DFT results

crystal; space group; theory; result
Hf2FePdSb2; I-42d; HSE06; "shear modulus (VRH average) 75.13 GPa; E_Hill 192.9 GPa; elastic tensor component C11 245.3 GPa; elastic tensor component C12 102.1 GPa; elastic tensor component C13 96.19 GPa; elastic tensor component C33 258.5 GPa"
Ta2VO6; P-31m; PET-OMat-S (machine-learned potential); "shear modulus (VRH average) 67.86 GPa; E_Hill 171.5 GPa; elastic tensor component C11 286.1 GPa; elastic tensor component C12 126.2 GPa; elastic tensor component C13 61.46 GPa; elastic tensor component C33 130.5 GPa"
Cd6Te4SSe; Cm; Stillinger-Weber (force field); "shear modulus (VRH average) 23.35 GPa; E_Hill 60.01 GPa; ω_max(Γ) of the simulation cell 344.2 cm-1; excess enthalpy over a mechanical mixture of Cm Cd6S5Se and Cm Cd6Te5Se 12.89 meV/atom; ν (Hill average) 0.285; aggregate compressional wave velocity VP 3.676 km s⁻¹"
V4Mo4Cr; I4/mmm; MACE-MPA-0 (machine-learned potential); "shear modulus (VRH average) 96.75 GPa; E_Hill 260.0 GPa; elastic tensor component C11 460.6 GPa; elastic tensor component C12 187.1 GPa; elastic tensor component C13 180.8 GPa; elastic tensor component C33 471.6 GPa"
Zr2Hf4SeS; Amm2; PET-OMat-S (machine-learned potential); "shear modulus (VRH average) 42.92 GPa; E_Hill 114.8 GPa; ω_max(Γ) of the simulation cell 276.4 cm-1; excess enthalpy over a mechanical mixture of Cmcm ZrHf2S and Cmcm ZrHf2Se 4.449 meV/atom; ν (Hill average) 0.338; aggregate compressional wave velocity VP 4.073 km s⁻¹"
ScAl5N6; P31m; MACE-MPA-0 (machine-learned potential); "shear modulus (VRH average) 90.81 GPa; E_Hill 229.9 GPa; elastic tensor component C11 312.7 GPa; elastic tensor component C12 123.4 GPa; elastic tensor component C13 97.81 GPa; elastic tensor component C33 230.4 GPa"
ordered Cd0.2Mg0.8O; I-4; MACE-MPA-0 (machine-learned potential); "shear modulus (VRH average) 40.33 GPa; E_Hill 106.5 GPa; elastic tensor component C11 140.2 GPa; elastic tensor component C12 68.99 GPa; elastic tensor component C13 84.81 GPa; elastic tensor component C33 127.3 GPa"
CaMgTaN3; P21/m; PET-MAD-S 1.6 (machine-learned potential); "shear modulus (VRH average) 97.39 GPa; E_Hill 238.5 GPa; ν (Hill average) 0.225; aggregate compressional wave velocity VP 6.358 km s⁻¹; aggregate shear-wave velocity VS 3.790 km s⁻¹; Debye characteristic temperature from elastic data 549.7 K"